Calculated properties

r2SCAN run on triclinic CdAl2SeTe3 in P1, constrained to the ZnAl2SeTe3 lattice (remark: without LO-TO splitting) finished: top optical phonon = 366 cm-1
r2SCAN+rVV10 run on TiRhNi2 in P4/mmm finished: theoretical band gap = 0.00 eV